DFT results

Q: What does MACE-MPA-0 (machine-learned potential) give for Y₃LuSc₂O₉ in P3m1?
A: The single-crystal elastic constant C11 is 243.1 GPa, the single-crystal elastic constant C12 is 150.0 GPa, the single-crystal elastic constant C13 is 107.2 GPa, the single-crystal elastic constant C33 is 197.5 GPa and the single-crystal elastic constant C44 is 81.04 GPa.

Task: estimate the SevenNet-0 (machine-learned potential) result for SnZn₃ in Pm3̄m.
Answer: single-crystal elastic constant C11 64.44 GPa, single-crystal elastic constant C12 50.26 GPa and single-crystal elastic constant C44 -4.53 GPa

Q: What does DFT-LDA give for MoAl₂ in I4/mmm (remark: doubtful: the cell is unstable against strain in DFT)?
A: The single-crystal elastic constant C11 is 123.4 GPa, the single-crystal elastic constant C12 is 219.3 GPa, the single-crystal elastic constant C13 is 119.4 GPa, the single-crystal elastic constant C33 is 225.4 GPa and the single-crystal elastic constant C44 is 85.49 GPa.

Task: estimate the PET-OMat-S (machine-learned potential) result for PtNi₃SiGe in P6̄m2.
Answer: single-crystal elastic constant C11 216.3 GPa, single-crystal elastic constant C12 278.0 GPa, single-crystal elastic constant C13 117.6 GPa, single-crystal elastic constant C33 228.8 GPa and single-crystal elastic constant C44 16.42 GPa

Q: What does EAM (force field) give for Mg₂NiAg in Fm3̄m?
A: The single-crystal elastic constant C11 is 68.89 GPa, the single-crystal elastic constant C12 is 80.09 GPa and the single-crystal elastic constant C44 is 48.56 GPa.

Task: estimate the MACE-MPA-0 (machine-learned potential) result for ZrCoPtAl in F-43m.
Answer: single-crystal elastic constant C11 162.1 GPa, single-crystal elastic constant C12 177.2 GPa and single-crystal elastic constant C44 27.72 GPa

Task: estimate the MACE-MPA-0 (machine-learned potential) result for Ta₃Ti₄ in I4/mmm (remark: doubtful: it relaxed to a cell whose proportions differ from the given one's by over 8%).
Answer: single-crystal elastic constant C11 99.95 GPa, single-crystal elastic constant C12 101.6 GPa, single-crystal elastic constant C13 98.48 GPa, single-crystal elastic constant C33 172.5 GPa and single-crystal elastic constant C44 30.63 GPa

Q: What does MACE-MPA-0 (machine-learned potential) give for KAu₂P in I4̄2d (remark: doubtful)?
A: The single-crystal elastic constant C11 is 27.90 GPa, the single-crystal elastic constant C12 is 19.62 GPa, the single-crystal elastic constant C13 is 43.61 GPa, the single-crystal elastic constant C33 is 111.1 GPa and the single-crystal elastic constant C44 is 1.19 GPa.

Task: estimate the DFT (PBEsol) result for Nb2TiTaC4 in P3m1 (remark: doubtful: the cell is unstable against strain in DFT).
Answer: single-crystal elastic constant C11 237.2 GPa, single-crystal elastic constant C12 356.2 GPa, single-crystal elastic constant C13 60.57 GPa, single-crystal elastic constant C33 314.7 GPa and single-crystal elastic constant C44 74.14 GPa

Task: estimate the PET-OMAD-S (machine-learned potential) result for RbAgHgTe₂ in I4̄m2.
Answer: single-crystal elastic constant C11 46.71 GPa, single-crystal elastic constant C12 10.64 GPa, single-crystal elastic constant C13 14.49 GPa, single-crystal elastic constant C33 31.85 GPa and single-crystal elastic constant C44 -0.25 GPa

Q: What does SevenNet-0 (machine-learned potential) give for CaLa₂O₄ in Fd3̄m (cell parameters taken from CaLu₂O₄)?
A: The single-crystal elastic constant C11 is 123.5 GPa, the single-crystal elastic constant C12 is 163.7 GPa and the single-crystal elastic constant C44 is -1.94 GPa.

Task: estimate the hybrid DFT (HSE06) result for Cu₅WSi₄ in P4/mmm (remark: doubtful: the cell is unstable against strain in DFT).
Answer: single-crystal elastic constant C11 127.4 GPa, single-crystal elastic constant C12 181.5 GPa, single-crystal elastic constant C13 97.57 GPa, single-crystal elastic constant C33 234.1 GPa and single-crystal elastic constant C44 17.74 GPa

Task: estimate the PET-OMAD-S (machine-learned potential) result for Au₄GeSb₃ in Pm3̄m.
Answer: single-crystal elastic constant C11 170.3 GPa, single-crystal elastic constant C12 46.53 GPa and single-crystal elastic constant C44 -0.71 GPa

Task: estimate the SevenNet-0 (machine-learned potential) result for BaAl₂TiO₆ in P4/mmm.
Answer: single-crystal elastic constant C11 262.1 GPa, single-crystal elastic constant C12 202.9 GPa, single-crystal elastic constant C13 114.2 GPa, single-crystal elastic constant C33 278.6 GPa and single-crystal elastic constant C44 -1251 GPa

Q: What does MACE-MPA-0+D3(BJ) (machine-learned potential) give for CBrAs in R3m?
A: The single-crystal elastic constant C11 is 6.78 GPa, the single-crystal elastic constant C12 is 5.35 GPa, the single-crystal elastic constant C13 is 3.56 GPa, the single-crystal elastic constant C33 is 57.03 GPa and the single-crystal elastic constant C44 is -0.36 GPa.

Task: estimate the DFT (r2SCAN) result for InAg₂Sb in P4/mmm (remark: doubtful: the cell is unstable against strain in DFT).
Answer: single-crystal elastic constant C11 70.31 GPa, single-crystal elastic constant C12 83.05 GPa, single-crystal elastic constant C13 33.93 GPa, single-crystal elastic constant C33 104.6 GPa and single-crystal elastic constant C44 -4.66 GPa

Task: estimate the PET-OMAD-S (machine-learned potential) result for In₂CaGe in Fm3̄m (remark: doubtful: the cell is unstable against strain in DFT).
Answer: single-crystal elastic constant C11 29.97 GPa, single-crystal elastic constant C12 52.06 GPa and single-crystal elastic constant C44 9.96 GPa

Task: estimate the SevenNet-l3i5 (machine-learned potential) result for BaTiTe3 in P3m1.
Answer: single-crystal elastic constant C11 27.49 GPa, single-crystal elastic constant C12 62.49 GPa, single-crystal elastic constant C13 32.45 GPa, single-crystal elastic constant C33 33.73 GPa and single-crystal elastic constant C44 1.54 GPa

Task: estimate the SevenNet-l3i5+D3(BJ) (machine-learned potential) result for Zn4SnSiO8 in P3m1.
Answer: single-crystal elastic constant C11 47.73 GPa, single-crystal elastic constant C12 177.6 GPa, single-crystal elastic constant C13 84.49 GPa, single-crystal elastic constant C33 274.2 GPa and single-crystal elastic constant C44 0.92 GPa

Q: What does PET-MAD-S 1.6 (machine-learned potential) give for InAl₃NAs₃ in P3m1 (remark: doubtful: the cell is unstable against strain in DFT)?
A: The single-crystal elastic constant C11 is 58.50 GPa, the single-crystal elastic constant C12 is 116.8 GPa, the single-crystal elastic constant C13 is 46.35 GPa, the single-crystal elastic constant C33 is 171.9 GPa and the single-crystal elastic constant C44 is 31.85 GPa.

Task: estimate the hybrid DFT (HSE06) result for Ba3SnO5 in P-43m (remark: doubtful: the cell is unstable against strain in DFT).
Answer: single-crystal elastic constant C11 94.86 GPa, single-crystal elastic constant C12 74.16 GPa and single-crystal elastic constant C44 -11.25 GPa

Task: estimate the DFT (PBEsol) result for SbAlAs2 in P3m1 (remark: doubtful: the cell is unstable against strain in DFT).
Answer: single-crystal elastic constant C11 82.66 GPa, single-crystal elastic constant C12 35.67 GPa, single-crystal elastic constant C13 17.58 GPa, single-crystal elastic constant C33 40.90 GPa and single-crystal elastic constant C44 -17.55 GPa

Task: estimate the DFT (r2SCAN) result for TiFeSi2 in Fm-3m (remark: doubtful: the cell is unstable against strain in DFT).
Answer: single-crystal elastic constant C11 152.8 GPa, single-crystal elastic constant C12 145.6 GPa and single-crystal elastic constant C44 -39.51 GPa

Task: estimate the MACE-MPA-0 (machine-learned potential) result for YGa₃ in I4/mmm (remark: doubtful: the cell is unstable against strain in DFT).
Answer: single-crystal elastic constant C11 98.61 GPa, single-crystal elastic constant C12 33.75 GPa, single-crystal elastic constant C13 45.24 GPa, single-crystal elastic constant C33 121.5 GPa and single-crystal elastic constant C44 44.05 GPa

Q: What does DFT (PBEsol) give for Zr₂MoGe₂ in P4/mbm (remark: doubtful)?
A: The single-crystal elastic constant C11 is 270.6 GPa and the single-crystal elastic constant C12 is 149.6 GPa.

Task: estimate the PET-OMat-S (machine-learned potential) result for CuAl in Pm-3m (remark: doubtful: the cell is unstable against strain in DFT).
Answer: single-crystal elastic constant C11 115.4 GPa, single-crystal elastic constant C12 123.4 GPa and single-crystal elastic constant C44 55.91 GPa

Q: What does PET-OMat-S (machine-learned potential) give for MnFeHfGa₂ in I4̄m2 (remark: doubtful: the cell is unstable against strain in DFT)?
A: The single-crystal elastic constant C11 is 120.3 GPa, the single-crystal elastic constant C12 is 147.0 GPa, the single-crystal elastic constant C13 is 74.31 GPa, the single-crystal elastic constant C33 is 202.4 GPa and the single-crystal elastic constant C44 is 69.23 GPa.

Q: What does DFT (PBEsol) give for Pb₃ZnS₄ in P4̄3m?
A: The single-crystal elastic constant C11 is 49.82 GPa, the single-crystal elastic constant C12 is 43.65 GPa and the single-crystal elastic constant C44 is -22.46 GPa.

Task: estimate the MACE-MPA-0 (machine-learned potential) result for Ni₆NAsBi₂ in Fm3̄m.
Answer: single-crystal elastic constant C11 187.4 GPa, single-crystal elastic constant C12 74.33 GPa and single-crystal elastic constant C44 -19.45 GPa

Q: What does PET-MAD-S 1.6 (machine-learned potential) give for Ba₂Ag₃Se₂Te₂ in I4/mmm?
A: The single-crystal elastic constant C11 is 69.04 GPa, the single-crystal elastic constant C12 is 22.30 GPa, the single-crystal elastic constant C13 is 14.29 GPa, the single-crystal elastic constant C33 is 44.16 GPa and the single-crystal elastic constant C44 is -13.16 GPa.

Task: estimate the DFT (PBEsol) result for B₅AlSb₃As₃ in P3m1 (remark: doubtful: the cell is unstable against strain in DFT).
Answer: single-crystal elastic constant C11 160.3 GPa, single-crystal elastic constant C12 35.60 GPa, single-crystal elastic constant C13 91.46 GPa, single-crystal elastic constant C33 178.7 GPa and single-crystal elastic constant C44 -27.54 GPa

Q: What does PET-OMAD-S (machine-learned potential) give for TaAg3 in I4/mmm (on the lattice of TaPd3)?
A: The single-crystal elastic constant C11 is 290.6 GPa, the single-crystal elastic constant C12 is 291.0 GPa, the single-crystal elastic constant C13 is 228.8 GPa, the single-crystal elastic constant C33 is 273.1 GPa and the single-crystal elastic constant C44 is 89.43 GPa.